First-principles data

Compound & Space group & Case & Functional & Remark & Result \\
\hline
CdSnS₃ & No. 160 & freestanding sheet, 3L & PBE+D3(BJ) & - & mean nearest-neighbour distance 2.567 Å; out-of-plane distance between the outermost atoms 23.23 Å; mean spacing of neighbouring layers 8.532 Å \\
HfNb2TiC4 & C2/m & (010) surface, 4.7 Å film & SevenNet-l3i5 (machine-learned potential) & - & γ_surf 3.12 J/m² \\
Mg3Sb2 & P-3m1 & In substituting for Mg (7-fold site), 1 in 27 & DFT (PBEsol) & doubtful & ΔE_sub 0.92 eV \\
InAl₅N₆ & No. 8 & - & HSE06@PBE & - & calculated band gap 3.74 eV \\